[r2SCAN] Zr5Ni4Al (P4/m), +1.6% uniaxial strain along [110]: c-axis lattice parameter = 3.279 Å, D_calc = 6.981 g/cm3, mean nearest-neighbor separation = 2.662 Å, minimum first-shell distance around Ni = 2.572 Å, longest Ni bond length in the first coordination shell = 2.904 Å, mean strain normal to the load axis = -0.539 %